DFT results

[DFT-PBEsol] tetragonal Pt2Cu3 (P4_2/m), V_{Cu}⁰ (next to 6 Cu and 6 Pt), 40-atom cell: electronic density of states near the Fermi level (within about 0.4 eV) = 0.686 states/eV per atom
[DFT-PBEsol] orthorhombic Gd3GaO (C222): electronic density of states near the Fermi level (within about 0.4 eV) = 1.135 states/eV per atom, largest on-site spin moment = 6.907 μB
[vdW-DF] cubic CrAg3Se4 (P-43m), Cd_{Ag}, 16.7% Cd: electronic density of states near the Fermi level (within about 0.4 eV) = 0.396 states/eV per atom, near-EF spin polarization = 50.98 %, net spin magnetic moment per cell = 3.112 μB, largest on-site spin moment = 2.064 μB
[DFT (r2SCAN)] tetragonal Pd5AuIn2 (I4/mmm) (remark: doubtful): electronic density of states near the Fermi level (within about 0.4 eV) = 0.446 states/eV per atom
[DFT-PBEsol] orthorhombic HfVGa (Imma), Ti_{V}, 1 in 12 (remark: doubtful: it relaxed to a cell whose proportions differ from the given one's by over 8%): electronic density of states near the Fermi level (within about 0.4 eV) = 0.913 states/eV per atom
[hybrid DFT (HSE06)] tetragonal La2ZnGa3Al4 (P-4m2): electronic density of states near the Fermi level (within about 0.4 eV) = 0.340 states/eV per atom
[SCAN+rVV10] cubic Sc2Rh6B (Fm-3m): electronic density of states near the Fermi level (within about 0.4 eV) = 0.664 states/eV per atom
[vdW-DF-cx] Os3O6BrCl5 (Fmm2) (remark: doubtful: the average over energy may be far from the value at the Fermi level itself, and can even change the other way): electronic density of states near the Fermi level (within about 0.4 eV) = 0.655 states/eV per atom
[hybrid DFT (HSE06)] tetragonal ordered Hf0.5Ti0.5NiCuIn (P-4m2), Sn_{In} (site 1 of 2), 1 in 8: electronic density of states near the Fermi level (within about 0.4 eV) = 0.285 states/eV per atom
[WC] trigonal Mg3Y3CuZnGa (P3): electronic density of states near the Fermi level (within about 0.4 eV) = 0.780 states/eV per atom
[DFT (r2SCAN)] Ag7Cu2 (P-3m1), Pb substituting for Ag (site 2 of 4), 1 in 28: electronic density of states near the Fermi level (within about 0.4 eV) = 0.280 states/eV per atom
[AM05] A15 Nb3Ir, Ga_{Ir}, 25% Ga: electronic density of states near the Fermi level (within about 0.4 eV) = 0.878 states/eV per atom